First-principles data

| Compound | Case | Theory | Remark | Result |
|---|---|---|---|---|
| amorphous InGaZnO4 of low density (4.75 g/cm³) | Ga atom (neighbours O at 1.83, 1.92, 1.92 and 2.06 Å; H at 1.71 Å; nearest metal Zn at 2.89 Å; 1.71 Å from the defect) at interstitial H (charge -1; as H on metal; nearest metals Ga at 1.7 Å, In at 2.0 Å, In at 2.4 Å, In at 3.2 Å and Ga at 3.4 Å) | r²SCAN | such values missed their lab check; a learned potential made the glass; usually not the lowest form at this charge | quadrupole coupling C_Q of ⁷¹Ga 15.6 MHz; field-gradient asymmetry η 0.82 |
| Ga2O3 in the amorphous phase | Ga atom (bonded to 4 O at 1.83 to 1.85 Å), sample 4, generated by quenching, no defect introduced | r2SCAN with semicore states | such values missed their lab check; a learned potential made the glass | quadrupole coupling C_Q of ⁷¹Ga 9.3 MHz |